First-principles data

Calculations on ZrNiAs (Pnma) with PBEsol yield a formation energy of -0.98 eV per atom.
With r2SCAN+rVV10, we obtain for the Ag3SbTe4 (0 2 1) surface (C2/m) a surface energy σ of 0.46 J m-2.
With r²SCAN, we obtain for Ca2Gd4Al7Si3O23N (C2) a bulk modulus K of 176 GPa.
Calculations on Mg63Zn8GeN48 (P3) with r²SCAN yield a mass density of 3.12 g/cm3, an energy above the convex hull of competing phases of 68 meV/atom and a cohesive energy per atom of 3.71 eV per atom.
With r2SCAN+U, we obtain for VSbO5 (C2/c) a mean atomic volume of 14.4 Å³ per atom.
With RPBE, we obtain for the ThPd5Cd2 (1 1 4) surface (P4/mmm) a DFT (RPBE) adsorption energy for H* of -0.43 eV.
Calculations on SnPBr (P41) with a learned potential, on slabs that it relaxed and DFT didn't yield a Wulff-averaged surface energy from slabs optimized by a machine learning interatomic potential without DFT relaxation of 0.23 J m-2, an area fraction of the dominant facet family in the Wulff shape (MLIP-relaxed slabs, no DFT relaxation) of 63 %, a flatness of the Wulff construction from slabs optimized with a machine-learned interatomic potential and not with DFT of 1, an elongation of the equilibrium crystal shape from slabs relaxed with a machine-learned potential rather than DFT of 2.27 and a sphericity of the equilibrium crystal shape from slabs relaxed with a machine-learning potential rather than DFT of 0.82.
Calculations on AgAu2Zn2 (C2/m) with r²SCAN yield a mass density of 13.10 g/cm3, an energy above the convex hull of competing phases of 26 meV/atom, a cohesive energy per atom of 2.68 eV per atom and a density of states at the Fermi energy of 0.23 per eV per atom.